Simulation summary

formula & symmetry & system & functional & remark & defect concentration for a 10% reduction in lattice thermal conductivity at 300 K [cm⁻³] & defect concentration for a 50% reduction in lattice thermal conductivity at 300 K [cm⁻³] \\
\hline
4H-SiC & P63mc & interstitial Mn, 4H polytype, charge +1, no free-carrier scattering, averaged over directions & HSE06 (partly with r²SCAN force constants) + T-matrix and Boltzmann transport & the same calculation in r2SCAN missed its lab check on dopants that give free carriers; the defect's scattering is probably a little low & 7e+18 & 9.8e+19 \\